Computed values

At the DFT (PBEsol) level, Ag<sub>2</sub>CaPbBr<sub>6</sub> in R3 (remark: without LO-TO splitting) shows a highest zone-center phonon frequency of 177 cm-1.
According to r2SCAN meta-GGA, Ir<sub>2</sub>AuZn<sub>3</sub> in Cmmm (remark: without LO-TO splitting) has a highest zone-center phonon frequency of 219 cm-1.
At the DFT (PBEsol) level, Cd<sub>3</sub>In<sub>2</sub>GaP<sub>3</sub>Se<sub>3</sub> in Cm (at 1 GPa) (remark: without LO-TO splitting) shows a highest zone-center phonon frequency of 352 cm-1.
At the MACE-MPA-0 (machine-learned potential) level, ZnTeO<sub>4</sub> in P2/c (+3.6% biaxial strain in the (010) plane, other dimensions held) (remark: without LO-TO splitting) shows a highest zone-center phonon frequency of 637 cm-1.